Within r²SCAN, a neutral Bi-site vacancy (V_Bi) in Th₅Ag₂Bi (I4/mcm, no. 140) (bismuth-rich environment) is found to have a formation energy of 2.91 eV. Within r²SCAN, a neutral O vacancy in RuTaO4 (I41md) (O-rich) is found to have a formation energy of 4.79 eV.